1. EuAu₂Al₂ [I4/mmm, no. 139]: PBE formation energy -0.70 eV/atom
2. K₂FeP₂O₇ [P4̄2₁m, no. 113]: r2SCAN+U formation energy -2.43 eV/atom
3. SmPd₂Sb₂ [P4/nmm, no. 129]: r2SCAN formation energy -0.83 eV/atom
4. Cs₂Tl₂SI₂ [I4/mmm, no. 139]: r2SCAN+rVV10 formation energy -0.98 eV/atom
5. CaCO3 [Ama2]: r2SCAN formation energy -2.39 eV/atom; vs observed: CaCO3 (R-3c): formation enthalpy -2.5032 eV/atom (298 K)
6. K2NaNiF6 [I4/mmm]: r2SCAN formation energy -2.70 eV/atom
7. dibarium ferrite (Ba₂Fe₂O₅) [Pbam, no. 55]: r2SCAN formation energy -2.33 eV/atom
8. La₂IrO₆ [P3̄, no. 147]: r2SCAN formation energy -2.47 eV/atom
9. MnIrP [F4̄3m, no. 216]: r2SCAN formation energy -0.45 eV/atom
10. SrCaCuH6 [F-43m]: r2SCAN formation energy -0.34 eV/atom
11. Cs₂CaH₄ [I4/mmm, no. 139]: r2SCAN formation energy -0.45 eV/atom
12. Au₃SBr [R3m, no. 160]: HSE06+D3 formation energy 0.12 eV/atom
13. CrSeF [I4/m, no. 87]: PBE formation energy -1.40 eV/atom
14. LaPtGe [I4₁md, no. 109]: r2SCAN formation energy -1.21 eV/atom
15. CaO [Pm-3m]: r2SCAN0 formation energy -2.73 eV/atom; vs observed: CaO (Fm-3m): formation enthalpy -636 kJ/mol, or -3.3 eV/atom (298 K)
16. vacancy-ordered double perovskite cesium hexaiodoplatinate: r2SCAN formation energy -0.97 eV/atom
17. TbIrAl4Si2 [P4/mmm], no spin: PBE formation energy -0.56 eV/atom
18. Cr3MnB2 [F222]: r2SCAN formation energy -0.23 eV/atom
19. ZrNb₄ [P4/nmm, no. 129]: r2SCAN+rVV10 formation energy 0.03 eV/atom
20. TlLaSe₂ [Amm2, no. 38]: HSEsol formation energy -1.52 eV/atom
21. BaNiO₂ [I4̄2d, no. 122]: r2SCAN+U formation energy -1.87 eV/atom
22. Mn₂GeTe₃ [Pmn2₁, no. 31]: r2SCAN+rVV10 formation energy -0.38 eV/atom
23. silver(I) hydrosulfide (AgSH) [P2₁2₁2₁, no. 19]: r2SCAN formation energy -0.14 eV/atom
24. SrCaHf₂O₆ [R3, no. 146]: r2SCAN formation energy -3.63 eV/atom
25. YPd₂Be₂ [I4/mmm, no. 139]: r2SCAN formation energy -0.60 eV/atom
26. Cs₂PdCl₂F₄ [I4/mmm, no. 139]: r2SCAN formation energy -2.04 eV/atom
27. Mg₂TeSe [I4̄2d, no. 122]: PBE formation energy -1.06 eV/atom
28. GdCo₂Ni₂B₄ [Pmmn, no. 59]: r2SCAN formation energy -0.41 eV/atom
29. MnNi₆BeTe [Amm2, no. 38]: r2SCAN+rVV10 formation energy -0.18 eV/atom
30. Si₉Sb [P2/m, no. 10]: r2SCAN+rVV10 formation energy 0.07 eV/atom
31. Ti₂Ni₂InSb [P4̄m2, no. 115]: PBE formation energy -0.47 eV/atom
32. ZnBe₃ReN₅ [P2₁, no. 4]: r2SCAN+rVV10 formation energy -0.65 eV/atom